{"compound": "interstitial hydrogen in amorphous indium gallium zinc oxide (In:Ga:Zn = 5:1:3)", "method": "HSE06", "remark": "a learned potential made the glass; not checked against measurements; in r2SCAN it would probably ionise first at some sites; a larger cell would probably lower r2SCAN's barrier at some sites", "standard deviation of the easiest single hop's barrier height over sites, for H hopping from metal to metal in charge state -1 [eV]": 0.35}
{"compound": "Mo", "space_group": "Im-3m", "system": "substitutional Al on the Mo site at the maximum of the generalized stacking fault energy (GSFE) curve for 1/2[1-11] slip on the (110) plane", "method": "r2SCAN", "remark": "not checked against measurements", "ΔE_seg (site adjacent to the fault plane, nearest position, negative = segregation favored) [eV]": -0.384, "change in fault energy per 1% of sites, estimated for a dilute random solid solution [mJ/m²]": -12.3}
{"compound": "amorphous HfSiO4", "system": "reaction Hf-O + H2O → Hf-OH + H-O of one molecule with one Hf-O bond, mean over 3 typical bonds", "method": "r²SCAN on r²SCAN+rVV10 geometries", "remark": "the same calculation in r2SCAN+rVV10 missed its lab check on reaction energies; a learned potential made the glass; the search is unsure in glasses with a metal; many such bonds gave no path; at some sites the attacked bond doesn't fully break", "ΔrE relative to the infinitely separated molecule and glass, negative if exoergic [eV]": 0.04}
{"compound": "a-SiO2 with a surface OH coverage of 4.1 per nm²", "system": "reaction C6H4N3* + H2O → benzotriazole + OH* at a full inhibitor layer of benzotriazole (bound by benzotriazole + OH* → C6H4N3* + H2O; 2.1 per nm²), lateral cell area: 1.45 nm²", "method": "ωB97M-V//r²SCAN+rVV10", "remark": "r2SCAN+rVV10 missed its lab check on layers' densities and losses; a higher saddle may lie on the way; one patch of a glass that a learned potential made; the slab has a lower form", "energy barrier with respect to the adsorbed state [eV]": 0.77, "saddle-point energy relative to the isolated reactants [eV]": 0.09}